crystal, space group, experiment, theory, remark, result
SrLa2Br8, C2/m, -, HSE06, -, theoretical direct band gap 4.37 eV; theoretical band gap including spin-orbit coupling 4.22 eV; theoretical min. direct gap (incl. SOC) 4.26 eV
CsLi2Br2Cl, Cmcm, -, r2SCAN+rVV10, -, ΔHf -1.95 eV/atom
Cu2TeSeS2, Cmc21, -, r²SCAN, -, "c-axis hole mass mh,c 0.57 m0; hole effective mass along b 0.99 m0; hole effective mass along the a axis 1.8 m0"
Y2Rh3Si5, C2/c, -, r²SCAN, -, mean Bader atomic volume of yttrium 14.5 Å^3; mean Bader atomic volume of rhodium 19.9 Å^3; mean Bader atomic volume of silicon 14.8 Å^3
La3RuI3, P21/m, -, r2SCAN+rVV10, -, D(EF) with spin-orbit interaction 0.15 per eV per atom
LiOH, P4/nmm, "refractive index 1.464 (at 589 nm, in the basal plane), refractive index 1.452 (at 589 nm, along c)", r2SCAN+rVV10 shifted to the HSE06 gap, -, real part of the refractive index at 589 nm with the electric field perpendicular to c 1.48; index of refraction along c at a wavelength of 589 nm 1.49
Rb3PbHg2F9, P-3m1, -, r2SCAN shifted to the HSE06 gap, -, long-wavelength refractive index 1.65; ε∞ 2.73; refractive index at a wavelength of 589 nm 1.70; birefringence Δn at long wavelengths 0.022; 589 nm birefringence 0.030; Abbe number 18
Ba2IrPd3Sn4, P-4m2, -, r²SCAN, -, D(EF) with spin-orbit interaction 0.54 per eV per atom
Pt2TeS6, P-31m, -, r2SCAN+rVV10, -, Im ε_inter at ħω = 3 eV 23; Im ε_inter at ħω = 5 eV 7.6
CaMoNiP2, I-4m2, -, r²SCAN, "metallic, and in good metals electrons carry most of the heat", "B/G ratio 2.22; longitudinal wave velocity 5.07 km/s; transverse sound velocity 2.69 km/s; average speed of sound 3.00 km/s; θD 347 K; κph,min 0.87 W/mK"
ScNi8In3, P3m1, -, r²SCAN, -, average partial charge on scandium by Bader partitioning 1.56 e; average partial charge on nickel by Bader partitioning -0.37 e; average partial charge on indium by Bader partitioning 0.45 e
Hf2ZrBi, P4/mmm, -, r²SCAN, -, mean Bader atomic volume of hafnium 21.3 Å^3; mean Bader atomic volume of zirconium 19.2 Å^3; mean Bader atomic volume of bismuth 29.5 Å^3
C13H11NO4, P-1, -, r2SCAN+rVV10, -, shear elastic modulus 6.1 GPa; Young's modulus 15.8 GPa; negative ratio of transverse to axial strain 0.29; ρ 1.53 g/cm^3; bulk modulus under hydrostatic loading 12.0 GPa; elastic anisotropy index Aᵁ 7.0
ZrTi5Mn4, P4/mmm, -, r²SCAN, -, magnetic Curie temperature 647 K; T_MFA 964 K; Curie–Weiss θ 959 K; total magnon bandwidth W_mag 366 meV
ZnCrO4 (zinc chromate(VI)), P21/c, -, r²SCAN, -, Zn 3d orbital occupancy per atom 9.9; barycentre of the filled part of the Zn 3d band referenced to the valence band edge Ev -4.30 eV; Cr 3d orbital occupancy per atom 3.9; barycentre of the filled part of the Cr 3d band referenced to the valence band edge Ev -3.78 eV; O 2p orbital occupancy per atom 4.8; barycentre of the filled part of the O 2p band referenced to the valence band edge Ev -2.44 eV
AuSe3, Pnma, -, r2SCAN+rVV10, -, average partial charge on gold by Bader partitioning 0.14 e; average partial charge on selenium by Bader partitioning -0.05 e
SrBiFeO4, P21/m, -, r2SCAN+U, -, closest Fe–O contact distance 1.83 Å; closest Bi–O contact distance 2.11 Å; closest Sr–O contact distance 2.40 Å
PbIn2PuO8, Cmmm, -, HSE06, -, theoretical E_gap 1.90 eV
CsYBe2Br8, R-3, -, r2SCAN+rVV10, -, closest Be–Br contact distance 2.09 Å; closest Y–Br contact distance 2.80 Å; closest Cs–Br contact distance 3.80 Å
Ba2YbAmO6, C2/m, -, r²SCAN, -, V/N 15.9 Å³/atom
TaRuGa, P-62m, -, r²SCAN, -, Im ε_inter at ħω = 0.5 eV 20; Im ε_inter at ħω = 0.75 eV 13; Im ε_inter at ħω = 1 eV 16; Im ε_inter at ħω = 1.25 eV 17; Im ε_inter at ħω = 1.5 eV 20; Im ε_inter at ħω = 2 eV 31
LuBiO3, Pnma, -, r²SCAN, -, stiffness matrix element C11 235 GPa; stiffness matrix element C12 85.3 GPa; stiffness matrix element C13 95.2 GPa; stiffness matrix element C22 208 GPa; stiffness matrix element C23 101 GPa; stiffness matrix element C33 224 GPa
cubic double perovskite Sr2ScTaO6, -, -, r²SCAN, -, Sc 3d orbital occupancy per atom 1.2; barycentre of the filled part of the Sc 3d band referenced to the valence band edge Ev -2.73 eV; Ta 5d orbital occupancy per atom 2.4; barycentre of the filled part of the Ta 5d band referenced to the valence band edge Ev -3.64 eV; O 2p orbital occupancy per atom 5.1; barycentre of the filled part of the O 2p band referenced to the valence band edge Ev -2.05 eV
Dy3S2Cl5, Pnma, -, r²SCAN, -, "B/G ratio 2.77; longitudinal wave velocity 3.96 km/s; transverse sound velocity 1.95 km/s; average speed of sound 2.19 km/s; θD 229 K; κph,min 0.54 W/mK"
Y5ScZn6, Cmmm, -, r²SCAN, -, mean Bader atomic volume of yttrium 17.4 Å^3; mean Bader atomic volume of scandium 13.3 Å^3; mean Bader atomic volume of zinc 27.2 Å^3
Sr2ZnIn2, C2/m, -, r²SCAN, -, bare Drude plasma energy 3.22 eV; minimum unscreened plasma energy over polarizations 2.42 eV; lowest plasmon frequency 10.39 eV; localised surface plasmon Q factor (−ε1/ε2) for 633 nm light 0.35; solar absorptance at zero transmittance 43 %; visible light transmittance of a 10 nm film 31 %
LaMgAl, Imma, -, r²SCAN, -, stiffness matrix element C44 31.5 GPa; stiffness matrix element C55 36.2 GPa; stiffness matrix element C66 32.8 GPa
Sc6FeCo5, Immm, -, r²SCAN, -, ΔHf -0.22 eV/atom
RbPdThS3, P21/m, -, r2SCAN+rVV10, -, theoretical E_gap 0.00 eV
Y6Rh5Pd, Cmmm, -, r²SCAN, -, real dielectric function ε1(633 nm) -5.5; dielectric loss factor ε″ at 633 nm wavelength 9.2
Ca2ScIn3, Cmmm, -, r²SCAN, -, mean Bader atomic volume of calcium 15.1 Å^3; mean Bader atomic volume of scandium 14.3 Å^3; mean Bader atomic volume of indium 37.3 Å^3
Nb2Rh5Ga, Pbam, -, r²SCAN, -, average partial charge on niobium by Bader partitioning 1.47 e; average partial charge on rhodium by Bader partitioning -0.67 e; average partial charge on gallium by Bader partitioning 0.43 e